With r²SCAN, we obtain for beta-quartz O<sub>2</sub>Si (remark: has imaginary modes) a most imaginary phonon frequency of -73 cm-1, a highest phonon frequency of 1269 cm-1 and a highest longitudinal phonon frequency at gamma of 1269 cm-1.
With r²SCAN, we obtain for NaO<sub>12</sub>P<sub>3</sub>Sn<sub>2</sub> (space group No. 167) (remark: has imaginary modes) a most imaginary phonon frequency of -42 cm-1, a highest phonon frequency of 1267 cm-1 and a highest longitudinal phonon frequency at gamma of 1267 cm-1.
With r²SCAN, we obtain for Br<sub>2</sub>HgK<sub>2</sub>N<sub>2</sub>O<sub>12</sub> (space group No. 58) (remark: has imaginary modes) a most imaginary phonon frequency of -85 cm-1, a highest phonon frequency of 1505 cm-1 and a highest longitudinal phonon frequency at gamma of 1505 cm-1.
Calculations on Ag2IrF6 (space group P42/mnm) with r²SCAN (remark: has imaginary modes) yield a most imaginary phonon frequency of -644 cm-1 and a highest phonon frequency of 577 cm-1.
Calculations on γ-Ni<sub>31</sub>Si<sub>12</sub> with r²SCAN (remark: has imaginary modes) yield a most imaginary phonon frequency of -15 cm-1 and a highest phonon frequency of 422 cm-1.
Calculations on F<sub>2</sub>NiSn<sub>2</sub>Te<sub>2</sub> (space group No. 115) with r²SCAN (remark: has imaginary modes) yield a most imaginary phonon frequency of -84 cm-1 and a highest phonon frequency of 220 cm-1.
Calculations on CaGd<sub>2</sub>O<sub>4</sub> (space group No. 63) with r²SCAN (remark: has imaginary modes) yield a most imaginary phonon frequency of -16 cm-1 and a highest phonon frequency of 582 cm-1.
With r²SCAN, we obtain for GeO<sub>8</sub>P<sub>2</sub>Sr (space group No. 12) (remark: has imaginary modes) a most imaginary phonon frequency of -47 cm-1, a highest phonon frequency of 1227 cm-1 and a highest longitudinal phonon frequency at gamma of 1227 cm-1.
With r²SCAN+rVV10, we obtain for InMgTe<sub>3</sub>Y (space group No. 63) (remark: has imaginary modes) a most imaginary phonon frequency of -15 cm-1, a highest phonon frequency of 293 cm-1 and a highest longitudinal phonon frequency at gamma of 292 cm-1.
Calculations on O<sub>10</sub>SnTi<sub>4</sub> (space group No. 2) with r²SCAN (remark: has imaginary modes) yield a most imaginary phonon frequency of -97 cm-1, a highest phonon frequency of 810 cm-1 and a highest longitudinal phonon frequency at gamma of 808 cm-1.
With r²SCAN, we obtain for CoRh<sub>2</sub>Sb (space group No. 139) (remark: has imaginary modes) a most imaginary phonon frequency of -54 cm-1 and a highest phonon frequency of 238 cm-1.
Calculations on BiCa<sub>2</sub>MnO<sub>6</sub> (space group No. 12) with r²SCAN+U (remark: has imaginary modes) yield a most imaginary phonon frequency of -130 cm-1, a highest phonon frequency of 696 cm-1 and a highest longitudinal phonon frequency at gamma of 684 cm-1.
With r²SCAN, we obtain for Cs3AgF7 (space group P4/mbm) (remark: has imaginary modes) a most imaginary phonon frequency of -117 cm-1.
With r²SCAN, we obtain for Ba<sub>3</sub>Cl<sub>2</sub>Er<sub>2</sub>O<sub>5</sub> (space group No. 139) (remark: has imaginary modes) a most imaginary phonon frequency of -73 cm-1, a highest phonon frequency of 737 cm-1 and a highest longitudinal phonon frequency at gamma of 737 cm-1.
Calculations on CuMg<sub>14</sub>O<sub>16</sub>Zn (space group No. 47) with r²SCAN (remark: has imaginary modes) yield a most imaginary phonon frequency of -256 cm-1, a highest phonon frequency of 685 cm-1 and a highest longitudinal phonon frequency at gamma of 676 cm-1.
With r²SCAN, we obtain for F<sub>3</sub>Y (space group No. 185) (remark: has imaginary modes) a most imaginary phonon frequency of -51 cm-1, a highest phonon frequency of 505 cm-1 and a highest longitudinal phonon frequency at gamma of 505 cm-1.
Calculations on Mn<sub>2</sub>MoO<sub>9</sub>Sr<sub>3</sub> (space group No. 164) with r²SCAN+U (remark: has imaginary modes) yield a most imaginary phonon frequency of -98 cm-1.
With r²SCAN+rVV10, we obtain for BaAgCuSe2 (space group Cmme) (remark: has imaginary modes) a most imaginary phonon frequency of -41 cm-1, a highest phonon frequency of 302 cm-1 and a highest longitudinal phonon frequency at gamma of 302 cm-1.
With r²SCAN+U, we obtain for Pb2CoTeO6 (space group P-1) (remark: has imaginary modes) a most imaginary phonon frequency of -26 cm-1 and a highest phonon frequency of 706 cm-1.
With r²SCAN, we obtain for O<sub>4</sub>PbTi (space group No. 109) (remark: has imaginary modes) a most imaginary phonon frequency of -57 cm-1 and a highest phonon frequency of 734 cm-1.
Calculations on RbS2IO8 (space group C2/m) with r²SCAN (remark: has imaginary modes) yield a most imaginary phonon frequency of -26 cm-1, a highest phonon frequency of 1353 cm-1 and a highest longitudinal phonon frequency at gamma of 1353 cm-1.
With r²SCAN+U, we obtain for GaO<sub>3</sub>V (space group No. 62) (remark: has imaginary modes) a most imaginary phonon frequency of -33 cm-1, a highest phonon frequency of 735 cm-1 and a highest longitudinal phonon frequency at gamma of 735 cm-1.
Calculations on Cs3PtH5 (space group P4/mbm) with r²SCAN (remark: has imaginary modes) yield a most imaginary phonon frequency of -11 cm-1 and a highest phonon frequency of 2079 cm-1.
Calculations on C11H6Li2N6O (space group Ima2) with r²SCAN+rVV10 (remark: has imaginary modes) yield a most imaginary phonon frequency of -96 cm-1 and a highest phonon frequency of 3172 cm-1.